First-principles data

4H-silicon carbide, As substitutional on Si adjacent to an interstitial O atom (As(Si)–O(i)), 4H polytype, charge 0, spin 1/2, on the quasi-cubic site of Si, about C1 symmetry, nucleus: Si with 1 O at 1.63 Å and 3 C at 1.85 to 1.87 Å, with the most spin
functional: HSE
remark: this charge is never the stable one; probably depends on the cell's size; the isotropic part lacks core polarization
Fermi-contact hyperfine coupling a for silicon-29: -111 MHz
A_dip(²⁹Si) (A∥ = A_iso + 2A_dip): -19.1 MHz

bixbyite indium(III) oxide, Zn substitutional on In (Zn(In)), charge state 0, total spin 1/2, In site with CN = 6 (avg. In–O 2.19 Å), point group ≈ C2
functional: r²SCAN on HSE06 geometries
remark: a lower, rearranged state exists
total spin population on the In atoms: -0.02 electrons
total spin population on the O atoms: 0.99 electrons
total spin population on the Zn atoms: 0.03 electrons

baddeleyite-type hafnia, Cd substitutional on Hf (Cd(Hf)), total magnetic moment 0 μB for q = 0 and 1 μB for q = -1
functional: DD-r²SCAN
remark: a lower electronic state was found; one charge is never the lowest (negative U); one vibration describes it poorly; from an extrapolated curve; such barriers missed their lab check, and real ones can be far lower
ΔEb for e⁻ capture (Marcus), initial charge state 0: 0.15 eV

layered hexagonal (held flat) GaN with Sc on 16.7% of the cation sites, clamped to the wurtzite phase's (0001) plane at 0% biaxial strain, one quasi-random Ga40Sc8N48 cell
functional: LDA
remark: not checked against measurements
total energy difference with respect to the wurtzite-phase film: 443.6 meV per formula unit

borophosphosilicate glass with three B and two P to 14 Si (modelled as Si28B6P4O75), one CH4 molecule
functional: r²SCAN on r²SCAN+rVV10 geometries
remark: not checked against measurements; the glass is a bond-switching model
incorporation energy at the lowest-energy site (relative to the isolated gas species, negative if bound, median of 5 supercells): -0.04 eV

Σ11 (554)/(-1-18)[1-10] asymmetric tilt grain boundary in bcc Mo
functional: GGA-PBEsol
remark: the same calculation in r2SCAN missed its lab check
grain boundary formation energy: 2.106 J/m^2

reaction CH3C(CH2)CH3* → CH3C(CH2)CH2* + H* on Al-terminated RuAl(100) precovered with 1.9 tmm per nm², 1.07 nm² cell, tmm: trimethylenemethane
functional: r²SCAN+rVV10//rev-vdW-DF2
remark: the same calculation in rev-vdW-DF2 missed its lab check on clean surfaces' barriers; any barrier to entering the layer is left out
Ea,app (from the gas-phase reactant): 0.49 eV

zincblende gallium arsenide (space group F-43m, cubic), Se substitutional on As (Se(As)), 1×10²⁰ cm⁻³ of defects in the +1 charge state, neglecting phonon-carrier scattering
functional: PBEsol (partly with r²SCAN force constants) + T-matrix and Boltzmann transport
remark: the same calculation in r2SCAN missed its lab check on dopants that give free carriers
κ_lat at 300 K with the defects modeled as pure mass disorder: 35.9 W m-1 K-1

AlMe2Cl adsorbed on Ge(111), with one H on each top Ge atom, coverage 0.80 per nm², intact
functional: HSE06-D3//r²SCAN+rVV10
remark: not checked against measurements
adsorption energy referenced to ½ [Me2AlCl]2: 0.04 eV

PF2 adsorbed on the Co/Si-terminated CoSi(100) surface
functional: optB88-vdW//rev-vdW-DF2
remark: the same calculation in rev-vdW-DF2 missed its lab check
formation energy E_f with respect to gaseous HF, PH3 and H2: -1.91 eV

InGaZnO4 (amorphous, bare surface), N atom (bonded to 2 H and N, and to Zn of the surface; donating an H bond to O; one of 2 alike) of intact adsorbed N2H4, surface concentration Γ = 0.86 nm⁻²
functional: PBEsol ΔSCF on r²SCAN+rVV10 geometries
remark: its lab check passed, but had no case like this; one small patch, and a learned potential made the glass
BE(N 1s) relative to E_vac of the surface prior to adsorption (single-line experimental calibration): 407.49 eV

single gas-phase pair of neutral Al and Sn atoms, lowest electronic state located, positive if the negative end points away from Sn
functional: scalar-relativistic r²SCAN
dipole moment at R = 1.2 Å: -0.39 D
dipole moment at R = 1.3 Å: -0.44 D
dipole moment at R = 1.4 Å: -0.50 D
dipole moment at R = 1.5 Å: -0.58 D
dipole moment at R = 1.6 Å: -0.67 D
dipole moment at R = 1.8 Å: -0.86 D

fcc iridium, V(Ir)-mediated Cr(Ir) diffusion, path: the lowest for long-range travel
functional: GGA-PBEsol
remark: a rival form or path lies close; this method missed its lab check
migration volume (positive if pressure raises the barrier): 3.0 Å3
rate of change of the diffusion barrier with equibiaxial tensile strain in the (111) plane, lowest value over orientations: -165 meV/%
biaxial strain sensitivity of the activation energy for migration, (111) plane, tension positive, signed maximum over orientations: -87 meV/%
smallest signed change in migration barrier per unit tensile strain over all orientations, uniaxial stress along [100]: -146 meV/%
(∂Em/∂ε)_max over orientations, uniaxial stress along [100], tension positive: 26 meV/%

indium-doped TiO2 anatase (2 In in place of titanium and 1 vacant oxygen site in 12 formula units), most stable configuration found, fully relaxed cell, P1 symmetry, ideal anatase axes with a ≤ b
functional: PBEsol on r²SCAN+rVV10 geometries
remark: not checked against measurements
mean Born dynamical charge of titanium in the a direction: 6.08 e
avg. Ti Born effective charge (BEC, bb component): 5.32 e
avg. Ti Born effective charge (BEC, cc component): 5.32 e
mean Born dynamical charge of indium in the a direction: 3.75 e
avg. In Born effective charge (BEC, bb component): 3.78 e
avg. In Born effective charge (BEC, cc component): 3.97 e

single Ru adatom at the triangular-microfacet B-type step edge of Ru(0001), W-substituted at every third edge site
functional: GGA-PBEsol
remark: the same calculation in r2SCAN+rVV10 missed its lab check on barriers; the added element's arrangement is assumed
activation energy for adatom hopping on the upper terrace: 0.748 eV
activation energy for adatom hopping along the foot of the step: 0.751 eV
Ea for step descent by hopping (initial state at the upper step edge): 0.787 eV
Ehrlich–Schwoebel barrier for hopping (step-descent saddle energy minus terrace saddle energy): -0.034 eV
energy barrier for an adatom at the upper step edge to descend by exchange with a step-edge atom: 0.838 eV
Ehrlich–Schwoebel barrier for exchange (step-descent saddle energy minus terrace saddle energy): 0.016 eV

otherwise H-terminated Si(001)-(2×1) with rebonded SB steps, reaction Cl* + H* → HCl(g) (recombinative desorption) at two neighbouring rebonded atoms at a step's foot (Ge-Cl and Ge-H), surface cell area 4.73 nm²
functional: rev-vdW-DF2//r²SCAN+rVV10
remark: not checked against measurements
E_rxn to fully separated products: 2.23 eV

α-cristobalite SiO2(101) with 4.9 single silanols per nm², surface O atom (bonded to Si, and to Si of the adsorbate; 0.1 Å above the adsorbate-free surface's top heavy atom) beside the adsorbed product of the step O-SiH(NMe2)2* → O-SiH(NMeCH2)* + HNMe2 (earlier: SiH(NMe2)3 binds at O-H and loses NMe2 as HNMe2), coverage 0.61 per nm²
functional: PBEsol ΔSCF on r²SCAN+rVV10 geometries
remark: its lab check passed, but had no case like this; the product may have lower forms
BE(O 1s) relative to E_vac of the surface prior to adsorption (single-line experimental calibration): 538.23 eV
ΔBE(O 1s) vs. the substrate peak: 0.29 eV

an isolated pair of neutral Ru and Hg atoms, lowest electronic state found, relative to the separate atoms
functional: scalar-relativistic PBE0
remark: not checked against measurements
pair potential V(r) at r = 1.5 Å: 33.92 eV
pair potential V(r) at r = 1.6 Å: 22.68 eV
pair potential V(r) at r = 1.8 Å: 9.652 eV
pair potential V(r) at r = 2 Å: 3.762 eV
pair potential V(r) at r = 2.2 Å: 1.332 eV
pair potential V(r) at r = 2.4 Å: 0.198 eV

the gas-phase dissociative ionization e⁻ + CHF2CHF2 → CHF2⁺ + CHF2 + 2 e⁻, parent molecule: 1,1,2,2-tetrafluoroethane
functional: r²SCAN-D4//ωB97X-D3(BJ)
reaction threshold energy from thermochemistry at 0 K: 12.46 eV

Ge_Al at the 180° (10-10) domain wall in wurtzite AlN, zigzag inversion domain boundary (IDB*), charge state q = +1, one defect per 93 Å² of wall, planar wall motion
functional: r²SCAN on r²SCAN+rVV10 geometries
remark: not checked against measurements
domain-wall propagation barrier in the absence of the defect, at equal wall area: 3.110 eV

diamond cubic silicon, substitutional Sr impurity (Sr(Si))
functional: r²SCAN
shortest Sr–Si bond length, q = -1: 2.96 Å
Δr(Sr) from the lattice site, q = -1: 1.20 Å

added Na atom in a-InGaZnO4, defect charge +1, EF at mid-gap, mean over cells (lowest-energy site in each)
functional: PBEsol on r²SCAN geometries
remark: not checked against measurements; a learned potential made the glass
solution energy referenced to bulk Na: -2.71 eV
solution energy (atomic Na reference): -3.86 eV

amorphous In-Zn-O with In:Zn = 1:2, In atom (bonded to 6 O; 3.49 Å from the defect) at an O vacancy (charge 0; the missing O was bonded to 2 In and 2 Zn; nearest metals In at 1.5 Å, Zn at 1.9 Å, In at 2.6 Å, Zn at 3.0 Å and Zn at 3.0 Å)
functional: HSE06 on r²SCAN geometries
remark: such values missed their lab check, which had only other elements; a learned potential made the glass; the sign means little, as η is near 1
¹¹⁵In quadrupole coupling C_Q (eQV_zz/h): 124 MHz

gas-phase dissociation Sn(O)Me2⁺ → Sn(O)Me⁺ (rearranged) + CH3
functional: ωB97M-V//ωB97X-D3(BJ)
remark: not checked against measurements; the ion is at best metastable
D(0 K): -0.55 eV